Calculated properties

## Si on the Al site at the Σ3 (112)[1-10] symmetric tilt grain boundary of CsCl-type NiAl, segregant areal density 2.49 nm^-2
DFT-r2SCAN results
min. Si-Ni interatomic distance, d_min: 2.33 Å
min. Si-Al interatomic distance, d_min: 2.60 Å
GB expansion along the plane normal, referenced to the clean GB: -0.03 Å